Simulation summary

CH3C(O)CHC(CH2)O on Si-precovered Ru(0001) (15.7 Si/nm²), lateral cell area: 1.59 nm² by rev-vdW-DF2 (remark: the search may have missed a lower arrangement of the layer) -> shortest bond from adsorbate C to surface Si 2.00 Å, shortest bond from adsorbate O to surface Si 1.68 Å, longest C-C bond length within the adsorbate 1.54 Å, longest C-O bond length within the adsorbate 1.46 Å